Simulation summary

Formula	Space group	Case	Method	Result
Li2ZnGeSe4	Pc	Mg_Li defect (site 1 of 2), substituted fraction x = 1/8	PBEsol	substitutional energy 0.66 eV
VW3N4	Pmm2	Mo_W defect (site 1 of 3), substituted fraction x = 1/12	PBEsol	density of states N(E) averaged over approximately EF ± 0.4 eV 0.503 states/eV per atom
BeCdSe2(110) surface	I-42d	slab thickness = 4.0 Å	SCAN	CBM depth below vacuum 3.39 eV
Ba2SrAg(010) surface	Pnma	slab thickness = 16.6 Å	PBEsol	E_surf 0.41 J m⁻²
Mg2CdZn3Te6	P1	In_Mg defect (site 2 of 2), substituted fraction x = 1/4	r²SCAN	substitutional energy 2.04 eV
SiGeO4	Cmmm	-	PBEsol	lattice parameter along the a axis 6.084 Å; b-axis length 6.141 Å; c-axis length 2.795 Å
Mg8ScPt6	R-3	neutral Pt vacancy, 30-atom cell	HSE06	density of states N(E) averaged over approximately EF ± 0.4 eV 0.331 states/eV per atom
Sr2Pd3InSn4	P-4m2	Sn_i[0] defect, 30 atoms per supercell	r²SCAN	density of states N(E) averaged over approximately EF ± 0.4 eV 0.343 states/eV per atom
Ag3PS4	Pmn2_1	Si_S defect (site 2 of 3), substituted fraction x = 1/16	r²SCAN	mean distance between the dopant and the closest atom 2.274 Å; relative change in volume per atom -0.616 %
CsMnF4	P4/n	V_Mn[0] defect, 24 atoms per supercell	r²SCAN	net μ_spin per cell 11 μB; highest spin magnetic moment among all atomic sites 3.333 μB
HfTaS2Se2	C2/m	P substituting for S, 1 in 12	HSE06+D3(BJ)	density of states N(E) averaged over approximately EF ± 0.4 eV 0.265 states/eV per atom
Y3FeAl3Sn2	P-62m	-	PBEsol	density of states N(E) averaged over approximately EF ± 0.4 eV 0.530 states/eV per atom